Formula & Symmetry & Case & Theory & Remark & Result \\
\hline
HfWSi2C4(11-20) surface & P3m1 & 4.8 Å film & PBEsol & - & average DOS within approximately ±0.2 eV of the Fermi level 0.297 states/eV per atom \\
RuRh4Pt4 & - & (100)-oriented film, about 8 Å thick (on the ordered crystal's own axes) & HISS & - & work function 4.5 eV \\
BaBiS2F(101) surface & P4/nmm & 11.8 Å film & LDA & - & E_vac − E_VBM 4.0 eV \\
BaSi(010) surface & Pnma & 10.2 Å film & PBEsol & - & mean NN distance 2.862 Å; z_max − z_min of the slab's atomic positions 8.805 Å; separation of the closest pair of atoms 2.354 Å \\
YInAl2N4 & I-4 & neutral vacant Al site (site 1 of 2), 40-atom cell, from the pure elements & MACE-MPA-0 (machine-learned potential) & - & E_form 7.3 eV \\
Ba2ZrGeO6 & Fm-3m & - & r2SCANh & - & calculated widest DOS gap near the Fermi level EF 5.495 eV; calculated ε(lowest unoccupied) − ε(highest occupied) 5.495 eV \\
Ag4Al5 & C2/m & Pb-for-Ag substitution (next to 5 Ag and 7 Al), 1 in 12 & LDA & doubtful: it includes the strain energy of another functional's geometry & ΔE_sub 1.2 eV \\
ScTa2Ru & Immm & (100) surface, 9.5 Å film & LDA & doubtful: it includes the strain energy of another functional's geometry & surface energy σ 2.8 J/m2 \\
Pt7SnSb2(100) surface & I4/mmm & 7.9 Å film & r2SCAN & - & average DOS within approximately ±0.2 eV of the Fermi level 0.476 states/eV per atom \\
Cd4SeS3 & P-43m & - & Stillinger-Weber (force field) & - & mixing energy relative to CdS and CdSe in the F-43m structure 4.061 meV/atom \\
Au5Zn2Al2(110) surface & C2/m & 8.2 Å film & r2SCAN & - & surface energy σ 1.0 J/m2 \\
Hf2Nb4CN5 & P3m1 & neutral vacant Nb site (site 1 of 4), 48-atom cell, from the pure elements & PBEsol & - & E_form 4.5 eV \\
CaLa5 & P4/mmm & Zr-for-Ca substitution, 1 in 4 & HSE06 & - & ΔE_sub 1.1 eV \\
HCdOF & Pmn21 & (100) surface, 12.1 Å film & r2SCAN & - & CBM depth below vacuum 3.9 eV \\
W3B2 & P4/mbm & - & optPBE-vdW & doubtful: it includes the strain energy of another functional's geometry & formation enthalpy -0.2 eV/atom \\
InAl2PSb2 & P3m1 & - & PBEsol & - & elastic Debye temperature θD 272.1 K \\
BaIrRhCu & R3m & - & LDA & - & total magnetic moment per atom 0.0 μB per atom \\
LaSb5O12 & R-3m & Pb-for-Sb substitution (6-fold site), 1 in 10 & v2-sregTM & - & net spin magnetic moment per cell 0.999 Bohr magnetons; maximum local spin moment 0.081 Bohr magnetons \\
TiTaN & P3m1 & Zr-for-Ti substitution, 16.7% Zr & HSE06 & - & average DOS within approximately ±0.4 eV of the Fermi level 0.242 states/eV per atom \\
HfGaAl & P4/nmm & (100) surface, 3.8 Å film & HSE06 & doubtful & average DOS within approximately ±0.2 eV of the Fermi level 0.649 states/eV per atom \\
Ce4Cu4O4Te3S & I4mm & - & PBEsol & - & total magnetic moment per atom 0.2 μB per atom \\
CaYPS & R3m & - & r2SCAN & - & hole effective mass mh* harmonically averaged over directions 0.478 mₑ; isotropic shear modulus μ (Hill approximation) 50.15 GPa; modulus of elasticity (Hill average) 121.6 GPa; elastic stiffness coefficient c11 138.7 GPa; elastic stiffness coefficient c12 35.81 GPa; elastic stiffness coefficient c13 40.58 GPa \\
Ba3Sr2Sb3 & P6_3/mcm & - & r2SCAN & - & average DOS within approximately ±0.4 eV of the Fermi level 0.368 states/eV per atom \\
L10 NiFe & P4/mmm & Re-for-Ni substitution, 1 in 16 & r2SCAN & doubtful & ΔE_sub 1.5 eV \\
RhCu5(101) surface & P4/mmm & 10.0 Å film & r2SCAN & - & average DOS within approximately ±0.2 eV of the Fermi level 0.592 states/eV per atom \\
NaMgIrH6 & F-43m & Sn-for-Ir substitution, 1 in 4 & HSE06 & - & calculated widest DOS gap near the Fermi level EF 2.599 eV; calculated ε(lowest unoccupied) − ε(highest occupied) 0.000 eV \\
InGa5Se5S & Cm & nanosheet, 2 layers & rVV10 & doubtful & E_vac − E_VBM 5.5 eV \\
WNi8(001) surface & I4/mmm & 7.1 Å film & r2SCAN & - & average DOS within approximately ±0.2 eV of the Fermi level 1.425 states/eV per atom \\
MgCdZn2O4 & Cmmm & - & PBE0 & - & calculated widest DOS gap near the Fermi level EF 3.309 eV; calculated ε(lowest unoccupied) − ε(highest occupied) 3.309 eV \\
Ba2CdSb2 & Ibam & - & r2SCAN & - & formation enthalpy -1.1 eV/atom \\
FeRhCu2 & I-4m2 & - & r2SCAN & - & volume 12 Å³ per atom \\
FePtPd2Ni12 & Pmm2 & neutral Pt-on-Ni antisite defect (site 4 of 8), 32-atom cell, from the pure elements & PBEsol & - & E_form 0.0 eV \\